Calculated properties

amorphous In-Ga-Zn-O (In:Ga:Zn = 2:3:1), O atom (bonded to 2 In and 1 Ga; 2.81 Å from the defect) at an O vacancy holding two H (charge +2; as one H on metal and a hydroxyl; the missing O was bonded to 1 In, 2 Ga and 1 Zn; nearest metals Ga at 1.8 Å, Ga at 2.3 Å, In at 2.4 Å, Zn at 2.8 Å and Ga at 3.4 Å) | r2SCAN (remark: such values missed their lab check; a learned potential made the glass) | quadrupole coupling C_Q of ¹⁷O: 3.71 MHz | field-gradient asymmetry η: 0.19
amorphous In-Ga mixed oxide with a molar In-to-Ga ratio of 1:5, O atom (bonded to 1 In and 2 Ga; 3.90 Å from the defect) at an O vacancy with one H 4.1 Å away (charge +1; as H on metal; the missing O was bonded to 3 Ga; the metals nearest to the vacant site are Ga at 2.2 Å, Ga at 2.6 Å, Ga at 2.9 Å, Ga at 3.1 Å and Ga at 3.1 Å) | LAK on r2SCAN geometries (remark: such values missed their lab check; a learned potential made the glass) | quadrupole coupling C_Q of ¹⁷O: 5.94 MHz